r²SCAN+SOC run on InLaZn2 (space group Pmma, no. 51) finished: density of states within about 0.2 eV of the Fermi level = 0.365 states/eV per atom